Computed values

monoclinic Nb$_2$Mn$_4$Al$_3$C$_3$ (C2/c) by DFT (r2SCAN) -> volume 12.0 A^3/atom
As1 Br2 I1 Zn3 (Pm) by r²SCAN+rVV10 -> volume 28.3 A^3/atom